| Compound | Space group | System | Method | Remark | Result | experiment |
|---|---|---|---|---|---|---|
| MgZn4O5 | R-3m | - | DFT-PBE | - | computed width of the largest electronic gap close to E_F 1.204 eV; computed occupied-unoccupied gap 1.204 eV | Zn0.8Mg0.2O (alloy, wurtzite, P63mc): optical gap = 3.75 eV (film, 300 K, nominal composition, Mg fraction 0.1725 by EDX, Tauc plot of absorption) |
| VSnS4 | C2/m | nanosheet, number of layers: 1 | DFT (LDA) | - | cleavage energy E_cl 0.35 J/m2 | - |
| Nb2As3P (0 1 0) | Cm | film 10.0 angstroms in thickness | rev-vdW-DF2 | doubtful: it includes the strain energy of another functional's geometry | surface energy 1.86 J/m2 | - |
| HfSiC2 | R3m | (11-20) surface, 6.6 Å film | DFT-r2SCAN | - | surface energy 1.69 J/m2 | - |
| Cd3Hg3S3Te2Se | P31m | - | DFT-PBEsol | - | volumetric mass density 6.601 g cm⁻³; average nearest-neighbour interatomic distance 2.592 Å; lattice constant a 7.493 Å; c-axis lattice parameter 7.086 Å; avg. distance from Te to its 4 NNs 2.776 Å; avg. distance from Se to its 4 NNs 2.627 Å | - |
| InGa2Al3N6 | Pm | - | vdW-DF-cx | - | computed width of the largest electronic gap close to E_F 1.874 eV; computed occupied-unoccupied gap 1.874 eV | - |
| MoAlB MAB phase | Cmcm | (001) surface, 9.3 Å film | WC | - | density of states within about 0.2 eV of the Fermi energy 0.432 states/eV per atom | - |
| NiZnGa4 (1 0 0) | C2/m | film 6.7 angstroms in thickness | DFT-PBEsol | - | computed E_gap 0.00 eV | - |
| BiSbSTe2 | R3m | Se substituting for S, 1 in every 7 substituted | PBE+D3(BJ) | - | substitutional energy 0.17 eV | - |
| AgCu | - | (001) surface slab, ~9 Å thick, outermost Ag replaced by Ir | DFT-PBEsol | - | workfunction 5.48 eV | - |
| GeSi6C6Sn | Cm | neutral missing C atom (site 5 of 6), supercell size: 42 atoms, reference: pure elements | PET-MAD-S 1.6 (machine-learned potential) | - | energy of formation 3.43 eV | - |
| HfTiV2O8 | Pm | - | PET-OMat-S (machine-learned potential) | - | bulk modulus 82 GPa | - |